Computed values

Calculations on Ca2CdO3 (P-3m1) with SevenNet-0 (machine-learned potential) yield an energy of formation of -2.35 eV per atom. With DFT (PBEsol), we obtain for Sr2Ca2SbBiO (I4mm) (+2% strain along [001], no Poisson relaxation) (remark: doubtful) a mean electronic relative permittivity of 9.530 and a long-wavelength refractive index (mean over directions) of 3.087.